Simulation summary

Ti3AlC2 in P63/mmc, +2% uniaxial strain along [11-20] by LDA -> calculated energy band gap 0.00 eV [measured: unstrained Ti3AlC2 (MAX phase, P63/mmc): band gap 0 eV (a metal, no gap)]
Ag3CuIn8 in C222, -2.4% uniaxial strain along [100] by r²SCAN -> calculated energy band gap 0.00 eV
ordered ZnSe0.5Te0.5 in P-4m2, No. 115, -0.5% biaxial strain in the (100) plane by PBE -> calculated energy band gap 1.00 eV [measured: unstrained ZnSe0.5Te0.5 (alloy, F-43m): band gap 2.3 eV]
VTa2C3 in P-6, No. 174, on the lattice of Ta2VN3 by PBEsol -> calculated energy band gap 0.00 eV